First-principles data

tetragonal MgIn2Te4 (magnesium indium telluride) (P-42m) by rev-vdW-DF2 -> density 5.10 g/cc, decomposition energy (negative if stable) -12 meV atom⁻¹ [experimental value: MgIn2Te4 (β-Cu2HgI4 type, I-42m): density = 5.39 g/cm³]
cubic PdAsP (P213) by r2SCAN -> density 6.92 g/cc, decomposition energy (negative if stable) 47 meV atom⁻¹, cohesive energy 3.83 eV atom⁻¹, DOS(EF) 0.05 per eV per atom
orthorhombic Na2W2O7 (disodium ditungstate) (Cmc21) by r2SCAN+rVV10 -> density 6.43 g/cc, decomposition energy (negative if stable) -2 meV atom⁻¹, cohesive energy 5.90 eV atom⁻¹
tetragonal NaLuCl4 (I-42m) by r2SCAN+rVV10 -> density 3.48 g/cc, cohesive energy 4.12 eV atom⁻¹
trigonal KCo2O4H (P-3m1) by r2SCAN -> density 4.98 g/cc, cohesive energy 4.32 eV atom⁻¹
tetragonal LiPtH (P4/mmm) by r2SCAN -> density 11.62 g/cc, decomposition energy (negative if stable) 33 meV atom⁻¹, cohesive energy 3.69 eV atom⁻¹, DOS(EF) 0.20 per eV per atom
tetragonal LaAgSb2 (P4/nmm) by r2SCAN+rVV10 -> density 7.70 g/cc, decomposition energy (negative if stable) -63 meV atom⁻¹, cohesive energy 4.11 eV atom⁻¹, DOS(EF) 0.17 per eV per atom
orthorhombic CaRuB4 (Cmmm) by r2SCAN -> density 5.04 g/cc, decomposition energy (negative if stable) 31 meV atom⁻¹, cohesive energy 5.96 eV atom⁻¹, DOS(EF) 0.30 per eV per atom
tetragonal Lu7Y2Pd6Cu (P4/mmm) by r2SCAN -> density 10.05 g/cc, decomposition energy (negative if stable) 36 meV atom⁻¹, cohesive energy 4.89 eV atom⁻¹, DOS(EF) 0.68 per eV per atom
tetragonal BaTc2As2 (I4/mmm) by r2SCAN -> density 7.30 g/cc, decomposition energy (negative if stable) 81 meV atom⁻¹, cohesive energy 4.69 eV atom⁻¹, DOS(EF) 0.51 per eV per atom
BaAg2CuTe3 (P4/nmm) by r2SCAN -> density 6.87 g/cc, decomposition energy (negative if stable) 84 meV atom⁻¹, cohesive energy 3.24 eV atom⁻¹, DOS(EF) 0.09 per eV per atom
Nb3P2Se5 (I4mm) by r2SCAN -> density 6.61 g/cc, decomposition energy (negative if stable) 78 meV atom⁻¹, cohesive energy 4.66 eV atom⁻¹
Ca2RuH6 (Fm-3m) by r2SCAN+rVV10 -> density 3.40 g/cc, decomposition energy (negative if stable) -257 meV atom⁻¹, cohesive energy 3.52 eV atom⁻¹ [experimental value: density = 3.32 g/cm³ (fluorite-type metal lattice)]
triclinic ScAl3O6 (P1) by r2SCAN -> density 2.70 g/cc, decomposition energy (negative if stable) 150 meV atom⁻¹, cohesive energy 6.48 eV atom⁻¹
tetragonal Ti2Nb2Hg (I4/mmm) by r2SCAN+rVV10 -> density 9.05 g/cc, decomposition energy (negative if stable) -11 meV atom⁻¹, cohesive energy 4.93 eV atom⁻¹, DOS(EF) 0.95 per eV per atom
tetragonal AuI2Cl (P-421m) by r2SCAN+rVV10 -> density 6.12 g/cc, cohesive energy 2.18 eV atom⁻¹